| Formula | Symmetry | Case | Functional | Result | lab value |
|---|---|---|---|---|---|
| BaLiSeF | P4/nmm, #129 | - | DFT-HSE06 | computed Eg (direct) 4.135 eV; directionally averaged hole effective mass (harmonic mean) 0.874 mₑ | - |
| layered perovskite Sr2Nb2O7 | Cmc2_1, #36 | - | r2SCAN0 | computed Eg (direct) 5.426 eV | band gap = 3.9 eV (layered perovskite) |
| PbTiAs2O8 | C2/m, #12 | biaxial ε∥ = +4.5%, (010) plane | DFT-HSE06 | computed Eg (direct) 4.295 eV; ΔE vs. the undeformed cell 15.59 meV per atom; avg. in-plane stress (+ = tension) 4.014 GPa | - |
| SiI3At | Pmn2_1, #31 | pressurized to 2 GPa | HSE06+D3 | computed Eg (direct) 2.655 eV; directionally averaged hole effective mass (harmonic mean) 0.779 mₑ | - |
| α-cristobalite GeO2 | P41212 | -1.6% uniaxial strain along [110] | GW (G0W0 from PBEsol) | computed Eg (direct) 5.999 eV | unstrained GeO2 (rutile, P42/mnm): band gap = 4.68 eV |
| Ba2N6IBr | Pm, #6 | - | HSE12s | computed Eg (direct) 4.604 eV | - |
| C4Cl3CoO4Ge | R3, #146 | - | HISS | computed Eg (direct) 5.417 eV | - |
| C30H32N2O2 | P-1 | at 4 GPa | r2SCAN+D3(BJ) | computed Eg (direct) 0.880 eV | - |
| C4Cl6 | C2/m, #12 | pressurized to 1.5 GPa | DD-RSH-CAM | computed Eg (direct) 7.804 eV | - |
| Ga2B2P3Sb | R3m, #160 | biaxial ε∥ = +3%, (0001) plane | LAK | computed Eg (direct) 0.721 eV | - |
| Ti3Pt4Bi4 | I-42m | +2% biaxial strain in the (100) plane | SCAN0 | computed Eg (direct) 2.195 eV | - |
| C6H14N2 | P2_1/c, #14 | biaxial ε∥ = +0.75%, (001) plane | TM | computed Eg (direct) 4.515 eV | - |